Computed values

Crystal & Symmetry & Functional & Result \\
\hline
NbTi₃N & Pm-3m & DFT (r2SCAN) & interband imaginary permittivity ε″ at 0.5 eV 23; interband imaginary permittivity ε″ at 0.75 eV 43; interband imaginary permittivity ε″ at 1 eV 41; interband imaginary permittivity ε″ at 1.25 eV 48; interband imaginary permittivity ε″ at 1.5 eV 30; interband imaginary permittivity ε″ at 2 eV 22 \\
NiCeP & P6₃/mmc & DFT (r2SCAN) & interband imaginary permittivity ε″ at 3 eV 9.3; interband imaginary permittivity ε″ at 5 eV 8.8 \\
CuNiMg₂Ge₂ & Ibam & DFT (r2SCAN) & interband imaginary permittivity ε″ at 0.5 eV 66; interband imaginary permittivity ε″ at 0.75 eV 33; interband imaginary permittivity ε″ at 1 eV 21; interband imaginary permittivity ε″ at 1.25 eV 14; interband imaginary permittivity ε″ at 1.5 eV 11; interband imaginary permittivity ε″ at 2 eV 8.6 \\
GaAuTi₄N₂ & P-6m2 & DFT (r2SCAN) & interband imaginary permittivity ε″ at 0.5 eV 52; interband imaginary permittivity ε″ at 0.75 eV 63; interband imaginary permittivity ε″ at 1 eV 41; interband imaginary permittivity ε″ at 1.25 eV 37; interband imaginary permittivity ε″ at 1.5 eV 30; interband imaginary permittivity ε″ at 2 eV 20 \\
Ir₂Hf₂Mg & P4/mbm & DFT (r2SCAN) & interband imaginary permittivity ε″ at 3 eV 17; interband imaginary permittivity ε″ at 5 eV 13 \\
Ni3Sn2Se2 & R-3m & DFT (r2SCAN) & interband imaginary permittivity ε″ at 0.5 eV 47; interband imaginary permittivity ε″ at 0.75 eV 30; interband imaginary permittivity ε″ at 1 eV 22; interband imaginary permittivity ε″ at 1.25 eV 24; interband imaginary permittivity ε″ at 1.5 eV 23; interband imaginary permittivity ε″ at 2 eV 16 \\
Y2Pd4Zn3 & Cmce & DFT (r2SCAN) & interband imaginary permittivity ε″ at 3 eV 12; interband imaginary permittivity ε″ at 5 eV 6.3 \\
Au₃CuBa₂Ge₄ & P-4m2 & DFT (r2SCAN) & interband imaginary permittivity ε″ at 3 eV 11; interband imaginary permittivity ε″ at 5 eV 7.2 \\
Zn₈Pd₄La & I4/mmm & DFT (r2SCAN) & interband imaginary permittivity ε″ at 0.5 eV 118; interband imaginary permittivity ε″ at 0.75 eV 53; interband imaginary permittivity ε″ at 1 eV 34; interband imaginary permittivity ε″ at 1.25 eV 22; interband imaginary permittivity ε″ at 1.5 eV 17; interband imaginary permittivity ε″ at 2 eV 11 \\
Rh₈Ta & I4/mmm & DFT (r2SCAN) & interband imaginary permittivity ε″ at 0.5 eV 210; interband imaginary permittivity ε″ at 0.75 eV 107; interband imaginary permittivity ε″ at 1 eV 65; interband imaginary permittivity ε″ at 1.25 eV 52; interband imaginary permittivity ε″ at 1.5 eV 44; interband imaginary permittivity ε″ at 2 eV 25 \\
Ga₄Rh₂RuSr & R-3m & DFT (r2SCAN) & interband imaginary permittivity ε″ at 0.5 eV 23; interband imaginary permittivity ε″ at 0.75 eV 35; interband imaginary permittivity ε″ at 1 eV 21; interband imaginary permittivity ε″ at 1.25 eV 24; interband imaginary permittivity ε″ at 1.5 eV 20; interband imaginary permittivity ε″ at 2 eV 19 \\
IrLiGe & P4/nmm & DFT (r2SCAN) & interband imaginary permittivity ε″ at 0.5 eV 0.69; interband imaginary permittivity ε″ at 0.75 eV 2.1; interband imaginary permittivity ε″ at 1 eV 6.9; interband imaginary permittivity ε″ at 1.25 eV 9.7; interband imaginary permittivity ε″ at 1.5 eV 11; interband imaginary permittivity ε″ at 2 eV 16 \\
Pd2Pt4Bi & C2/m & DFT (r2SCAN) & interband imaginary permittivity ε″ at 0.5 eV 136; interband imaginary permittivity ε″ at 0.75 eV 109; interband imaginary permittivity ε″ at 1 eV 71; interband imaginary permittivity ε″ at 1.25 eV 41; interband imaginary permittivity ε″ at 1.5 eV 30; interband imaginary permittivity ε″ at 2 eV 24 \\
KSrFeCmO6 & F-43m & r2SCAN+U & interband imaginary permittivity ε″ at 3 eV 4.9; interband imaginary permittivity ε″ at 5 eV 1.5 \\
Au₂Nb₃Ti₃ & R32 & DFT (r2SCAN) & interband imaginary permittivity ε″ at 3 eV 11; interband imaginary permittivity ε″ at 5 eV 10 \\
Ir₂Y₅Ge & I4/mcm & DFT (r2SCAN) & interband imaginary permittivity ε″ at 3 eV 13; interband imaginary permittivity ε″ at 5 eV 7.1 \\
Al₃Ga₄Ba & P4/mmm & DFT (r2SCAN) & interband imaginary permittivity ε″ at 0.5 eV 90; interband imaginary permittivity ε″ at 0.75 eV 57; interband imaginary permittivity ε″ at 1 eV 34; interband imaginary permittivity ε″ at 1.25 eV 28; interband imaginary permittivity ε″ at 1.5 eV 24; interband imaginary permittivity ε″ at 2 eV 27 \\
Co₅Fe₃ & P4/mmm & DFT (r2SCAN) & interband imaginary permittivity ε″ at 3 eV 20; interband imaginary permittivity ε″ at 5 eV 4.4 \\
Hf₄C₃P & R-3m & DFT (r2SCAN) & interband imaginary permittivity ε″ at 0.5 eV 1.3; interband imaginary permittivity ε″ at 0.75 eV 6.1; interband imaginary permittivity ε″ at 1 eV 11; interband imaginary permittivity ε″ at 1.25 eV 23; interband imaginary permittivity ε″ at 1.5 eV 26; interband imaginary permittivity ε″ at 2 eV 12 \\
Cu₂Pt₂La₃Ge₄ & Immm & DFT (r2SCAN) & interband imaginary permittivity ε″ at 3 eV 9.6; interband imaginary permittivity ε″ at 5 eV 8.5 \\
InZn₂Y & Pmma & DFT (r2SCAN) & interband imaginary permittivity ε″ at 0.5 eV 74; interband imaginary permittivity ε″ at 0.75 eV 47; interband imaginary permittivity ε″ at 1 eV 43; interband imaginary permittivity ε″ at 1.25 eV 30; interband imaginary permittivity ε″ at 1.5 eV 28; interband imaginary permittivity ε″ at 2 eV 27 \\
ZnAu₈Ag₂ & C2/m & DFT (r2SCAN) & interband imaginary permittivity ε″ at 3 eV 6.9; interband imaginary permittivity ε″ at 5 eV 4.3 \\
Mg₂Ra₃As₄ & C2/m & r2SCAN+rVV10 & interband imaginary permittivity ε″ at 0.5 eV 0.73; interband imaginary permittivity ε″ at 0.75 eV 0.85; interband imaginary permittivity ε″ at 1 eV 0.80; interband imaginary permittivity ε″ at 1.25 eV 1.0; interband imaginary permittivity ε″ at 1.5 eV 1.5; interband imaginary permittivity ε″ at 2 eV 2.9 \\
Mo₂W & C2/m & DFT (r2SCAN) & interband imaginary permittivity ε″ at 0.5 eV 20; interband imaginary permittivity ε″ at 0.75 eV 23; interband imaginary permittivity ε″ at 1 eV 21; interband imaginary permittivity ε″ at 1.25 eV 18; interband imaginary permittivity ε″ at 1.5 eV 20; interband imaginary permittivity ε″ at 2 eV 29 \\
antiperovskite SnBa₃O & - & r2SCAN+rVV10 & interband imaginary permittivity ε″ at 3 eV 6.9; interband imaginary permittivity ε″ at 5 eV 4.5 \\
In₂AuPd₆ & C2/m & DFT (r2SCAN) & interband imaginary permittivity ε″ at 3 eV 8.4; interband imaginary permittivity ε″ at 5 eV 5.1 \\
GaAlGe & F-43m & DFT (r2SCAN) & interband imaginary permittivity ε″ at 3 eV 3.9; interband imaginary permittivity ε″ at 5 eV 5.3 \\
ZrRuIr2 & P4/mmm & DFT (r2SCAN) & interband imaginary permittivity ε″ at 0.5 eV 57; interband imaginary permittivity ε″ at 0.75 eV 51; interband imaginary permittivity ε″ at 1 eV 46; interband imaginary permittivity ε″ at 1.25 eV 44; interband imaginary permittivity ε″ at 1.5 eV 27; interband imaginary permittivity ε″ at 2 eV 22 \\
Ag₃Pd₄Mg & I4/mmm & DFT (r2SCAN) & interband imaginary permittivity ε″ at 0.5 eV 75; interband imaginary permittivity ε″ at 0.75 eV 39; interband imaginary permittivity ε″ at 1 eV 21; interband imaginary permittivity ε″ at 1.25 eV 16; interband imaginary permittivity ε″ at 1.5 eV 15; interband imaginary permittivity ε″ at 2 eV 16 \\
In₆NiCa & P4/mmm & DFT (r2SCAN) & interband imaginary permittivity ε″ at 0.5 eV 67; interband imaginary permittivity ε″ at 0.75 eV 47; interband imaginary permittivity ε″ at 1 eV 33; interband imaginary permittivity ε″ at 1.25 eV 29; interband imaginary permittivity ε″ at 1.5 eV 25; interband imaginary permittivity ε″ at 2 eV 34 \\
InMg₃Sr & P2₁/m & DFT (r2SCAN) & interband imaginary permittivity ε″ at 0.5 eV 68; interband imaginary permittivity ε″ at 0.75 eV 48; interband imaginary permittivity ε″ at 1 eV 35; interband imaginary permittivity ε″ at 1.25 eV 25; interband imaginary permittivity ε″ at 1.5 eV 20; interband imaginary permittivity ε″ at 2 eV 25 \\
Sn₃Ni₂Y₂ & Cmcm & DFT (r2SCAN) & interband imaginary permittivity ε″ at 3 eV 15; interband imaginary permittivity ε″ at 5 eV 9.2 \\